Compound & Space group & System & Functional & Remark & Result \\
\hline
MoF$_{6}$ on B-precovered Mo(110) (23.2 B/nm²) & - & simulation cell of 1.12 nm² in the surface plane & r2SCAN+rVV10//rev-vdW-DF2 & the same calculation in rev-vdW-DF2 missed its lab check on clean surfaces & E$_{ad}$ (negative = bound) -1.13 eV; weakening of adsorption relative to the clean surface (positive if weaker) 2.24 eV \\
amorphous In-Ga oxide (In:Ga = 1:1) & - & O atom (bonded to 3 Ga; 3.81 Å from the defect) at an O vacancy holding two H (charge 0; as two H on metals; the missing O was bonded to 2 In and 2 Ga; nearest metals Ga at 2.2 Å, Ga at 2.2 Å, In at 2.3 Å, In at 2.8 Å and In at 3.4 Å) & HSE06 on r2SCAN geometries & such values missed their lab check; a learned potential made the glass & ¹⁷O C_Q 4.95 MHz \\
ZrSiO4 & I41/amd & F on O's site next to P on Si's site, charge 0, atom: P with 3 O at 1.57 to 1.59 Å and 1 Si at 2.34 Å, part of the defect & HSE06 ΔSCF on r2SCAN geometries & such values missed their lab check, which had only other elements & P 2p core-level binding energy shift relative to substitutional P on the Si site in charge state +1 -2.42 eV \\
hydroxylated anatase TiO$_{2}$(001) slab with 4.7 terminally bound OH per nm² of surface & - & adsorbed product of the step O-H* + GaMe3 → O-GaMe2* + CH4, adsorbed at an areal density of 0.78/nm² & r2SCAN on r2SCAN+rVV10 geometries & the real surface's full reconstruction is left out; the product may have lower forms & change in vacuum level on adsorption (after minus before) -0.06 eV \\
La/Mo co-substituted Pca2₁ HfO$_{2}$ (La on 12.5% of cation sites, Mo on 6.25% of cation sites) & - & stress-free, one Hf$_{26}$La$_{4}$Mo$_{2}$O$_{64}$ SQS, monodomain, 1 = long axis, 3 = polarization direction with fluorite as the nonpolar reference & r2SCAN+rVV10 & - & frozen-ion piezoelectric constant e33 0.57 C/m2; e33, ionic part -2.35 C/m2; elastic stiffness coefficient C33, clamped-ion contribution 425 GPa \\
a single Al adatom at a B step (with a triangular microfacet), with Mg in every second site of its edge, of Al(111) & - & - & transition-state theory on r2SCAN+rVV10 & this method missed its lab check on barriers; the added element's arrangement is assumed & ledge-diffusion hop rate per path along the step bottom at 25 °C 2900 s⁻¹; ledge-diffusion hop rate per path along the step bottom at 100 °C 200000 s⁻¹; ledge-diffusion hop rate per path along the step bottom at 250 °C 2.5e+07 s⁻¹; ledge-diffusion hop rate per path along the step bottom at 400 °C 3.6e+08 s⁻¹ \\
freestanding (110)-oriented tetragonal Hf$_{0.5}$Zr$_{0.5}$O$_{2}$ (P42/nmc) thin film with a thickness of 7 cation layers & - & indexing cell: 3.6 × 3.6 × 5.2 Å, cation order: alternating Hf/Zr planes, adsorbates: none & r2SCAN on r2SCAN+rVV10 geometries & not checked against measurements; the film left that phase as it relaxed, and what it became depends on the search & magnitude of the vacuum-level offset between the two faces 0.06 eV \\
baddeleyite-type HfO$_{2}$ & - & Sr$_{\mathrm{Hf}}$–V$_{\mathrm{O}}$, charge 0, on the O site with 3 Hf at 2.04 to 2.14 Å, atom: O with 2 Hf at 1.95 to 2.05 Å and 1 Sr at 2.27 Å, 2.3 Å from the defect & r2SCAN ΔSCF & such values missed their lab check & O 1s core-level shift relative to the same site in the perfect crystal -0.72 eV; O 1s binding energy minus its site-averaged value in the defect-free lattice -0.96 eV; O 1s initial-state CLS vs. the equivalent site in defect-free bulk -0.76 eV; final-state contribution to the O 1s core-level shift relative to the same site in the perfect crystal 0.04 eV \\